{"compound": "Ge (Fd-3m) with Be on 3.12% of the Ge sites (1.4×10²¹ cm⁻³)", "system": "periodic array of neutral dopants, at the undoped r2SCAN lattice, no spin-orbit coupling, conduction band edge taken at L", "method": "LAK on r²SCAN geometries", "remark": "not checked against measurements", "conduction band edge shift ΔEc on doping (lowest split level) [eV]": 0.118, "spectral weight of the lowest level of the split conduction band edge [%]": 75, "doping-induced energy shift of the second level from the bottom of the split CB edge manifold [eV]": 0.444, "spectral weight (split conduction band edge, 2nd-lowest level) [%]": 20}
{"compound": "Si-doped diamond (Fd-3m) with [Si] = 2.8×10²¹ cm⁻³ (1.56 at.% on C sites)", "system": "periodically repeated neutral dopants, lattice constants fixed at the undoped r2SCAN values, no SOC", "method": "r2SCAN meta-GGA", "remark": "not checked against measurements", "conduction band edge shift ΔEc on doping (lowest split level) [eV]": -0.111, "spectral weight of the lowest level of the split conduction band edge [%]": 49, "doping-induced energy shift of the second level from the bottom of the split CB edge manifold [eV]": 0.026, "spectral weight (split conduction band edge, 2nd-lowest level) [%]": 48}
{"compound": "AlP (F-43m) with Te on 3.12% of the P sites (7.6×10²⁰ cm⁻³)", "system": "periodic array of neutral dopants, at the undoped r2SCAN lattice, no spin-orbit coupling", "method": "TASK on r²SCAN geometries", "remark": "not checked against measurements", "conduction band edge shift ΔEc on doping (lowest split level) [eV]": -0.273, "spectral weight of the lowest level of the split conduction band edge [%]": 33, "doping-induced energy shift of the second level from the bottom of the split CB edge manifold [eV]": -0.006, "spectral weight (split conduction band edge, 2nd-lowest level) [%]": 66}
{"compound": "GaP (F-43m) with Se on 3.12% of the P sites (7.7×10²⁰ cm⁻³)", "system": "periodic array of neutral dopants, at the undoped r2SCAN lattice, no spin-orbit coupling", "method": "HSE06 on r²SCAN geometries", "remark": "not checked against measurements", "conduction band edge shift ΔEc on doping (lowest split level) [eV]": -0.094, "spectral weight of the lowest level of the split conduction band edge [%]": 83, "doping-induced energy shift of the second level from the bottom of the split CB edge manifold [eV]": 0.207, "spectral weight (split conduction band edge, 2nd-lowest level) [%]": 10}
{"compound": "lead-doped GaAs (F-43m) with a dopant concentration of 6.9×10²⁰ atoms/cm³ (3.12% of the gallium replaced)", "system": "periodic dopants in charge state q = 0, undoped lattice parameters from r2SCAN, w/o SOC", "method": "TASK on r²SCAN geometries", "remark": "not checked against measurements; the conduction band edge is ill-defined", "energy shift of the lowest minority-spin split CBM level relative to the undoped host [eV]": -0.396, "spectral weight of the lowest level of the split conduction band edge (minority spin) [%]": 24, "energy shift on doping of the second-lowest component of the split conduction band minimum in the minority-spin channel [eV]": 0.021, "minority-spin spectral weight of the second-lowest level of the split conduction band edge [%]": 74}
{"compound": "4H-SiC (P63mc) with Mg on 1.56% of the Si sites (7.6×10²⁰ cm⁻³)", "system": "periodic array of neutral dopants, site beside 4 C (quasi-cubic), at the undoped r2SCAN lattice, site symmetry 3m, no spin-orbit coupling", "method": "TASK on r²SCAN geometries", "remark": "not checked against measurements; another form is close in energy, and other methods may prefer it", "energy shift of the lowest minority-spin split CBM level relative to the undoped host [eV]": 0.014, "spectral weight of the lowest level of the split conduction band edge (minority spin) [%]": 66, "energy shift on doping of the second-lowest component of the split conduction band minimum in the minority-spin channel [eV]": 0.098, "minority-spin spectral weight of the second-lowest level of the split conduction band edge [%]": 32}
{"compound": "Ge (Fd-3m) with Ti on 3.12% of the Ge sites (1.4×10²¹ cm⁻³)", "system": "periodic array of neutral dopants, at the undoped r2SCAN lattice, no spin-orbit coupling, conduction band edge taken at L", "method": "TASK on r²SCAN geometries", "remark": "not checked against measurements", "conduction band edge shift ΔEc on doping (lowest split level) [eV]": 0.045, "spectral weight of the lowest level of the split conduction band edge [%]": 65, "doping-induced energy shift of the second level from the bottom of the split CB edge manifold [eV]": 0.570, "spectral weight (split conduction band edge, 2nd-lowest level) [%]": 10}
{"compound": "InGaZnO4 (R3m) with As on 11.1% of the In sites (1.4×10²¹ cm⁻³)", "system": "crystal with Ga and Zn in separate layers, periodic array of neutral dopants, at the undoped r2SCAN lattice, site symmetry m, no spin-orbit coupling", "method": "HSE06 on r²SCAN geometries", "remark": "not checked against measurements; another form is close in energy, and other methods may prefer it; the conduction band edge is ill-defined", "conduction band edge shift ΔEc on doping (lowest split level) [eV]": -1.957, "spectral weight of the lowest level of the split conduction band edge [%]": 20, "doping-induced energy shift of the second level from the bottom of the split CB edge manifold [eV]": 0.376, "spectral weight (split conduction band edge, 2nd-lowest level) [%]": 78}